Task: estimate the HISS result for cubic LaCu4Pd (space group F-43m) (remark: without LO-TO splitting).
Answer: highest-frequency Γ mode without LO–TO splitting 246 1/cm

Q: What does r2SCAN meta-GGA give for orthorhombic Zr3Co (space group Cmcm) (strained +2.25% in shear between [010] and [001]) (remark: without LO-TO splitting)?
A: The highest-frequency Γ mode without LO–TO splitting is 217 1/cm.

Q: What does PET-MAD-S 1.6 (machine-learned potential) give for trigonal YAlWS6 (space group P312) (remark: without LO-TO splitting)?
A: The highest-frequency Γ mode without LO–TO splitting is 419 1/cm.

Task: estimate the r²SCAN+D3(BJ)-ATM result for cubic BeO2 (space group Pa-3) (ε_biax = +1% in the (001) plane) (remark: without LO-TO splitting).
Answer: highest-frequency Γ mode without LO–TO splitting 963 1/cm

Q: What does HSE06 hybrid DFT give for K4Cu4SeS3 (space group Imm2) (+2.4% biaxial strain in the (010) plane) (remark: without LO-TO splitting)?
A: The highest-frequency Γ mode without LO–TO splitting is 267 1/cm.

Q: What does HSE06 hybrid DFT give for CaAg2Ga4 (space group I4/mmm) (remark: without LO-TO splitting)?
A: The highest-frequency Γ mode without LO–TO splitting is 221 1/cm.

Q: What does MACE-MPA-0 (machine-learned potential) give for tetragonal PdPtAgGa (space group I4/mmm) (ε_biax = +1% in the (001) plane) (remark: without LO-TO splitting)?
A: The highest-frequency Γ mode without LO–TO splitting is 189 1/cm.

Q: What does r2SCAN meta-GGA give for hexagonal TaRhCo (space group P6_3/mmc) (+3% biaxial (0001) strain at constant perpendicular cell length) (remark: without LO-TO splitting)?
A: The highest-frequency Γ mode without LO–TO splitting is 254 1/cm.

Q: What does r2SCAN meta-GGA give for Ta2In (space group I4/mmm) (remark: without LO-TO splitting)?
A: The highest-frequency Γ mode without LO–TO splitting is 185 1/cm.

Task: estimate the rVV10 result for TlTeH (space group P-1) (-0.8% biaxial strain in the (100) plane) (remark: without LO-TO splitting).
Answer: highest-frequency Γ mode without LO–TO splitting 4187 1/cm

Task: estimate the DFT (PBEsol) result for tetragonal WRuIr2 (space group I4/mmm) (remark: without LO-TO splitting).
Answer: highest-frequency Γ mode without LO–TO splitting 217 1/cm

Q: What does HSE06 hybrid DFT give for BaSrCa2Sn2 (space group Pmn21) (remark: without LO-TO splitting)?
A: The highest-frequency Γ mode without LO–TO splitting is 179 1/cm.

Q: What does DFT (PBEsol) give for tetragonal MgIn2Se4 (space group P-42m) (remark: without LO-TO splitting)?
A: The highest-frequency Γ mode without LO–TO splitting is 291 1/cm.

Q: What does DFT (PBEsol) give for cubic Sr6ZrO8 (space group Fm-3m) (remark: without LO-TO splitting)?
A: The highest-frequency Γ mode without LO–TO splitting is 564 1/cm.

Q: What does DFT (PBEsol) give for trigonal LaPbSbO6 (space group P312) (remark: without LO-TO splitting)?
A: The highest-frequency Γ mode without LO–TO splitting is 643 1/cm.

Q: What does PET-OMAD-S (machine-learned potential) give for trigonal Cu2Ga3 (space group P-3m1) (uniaxial ε_[0001] = +2.25%, ε_⊥ = 0) (remark: without LO-TO splitting)?
A: The highest-frequency Γ mode without LO–TO splitting is 196 1/cm.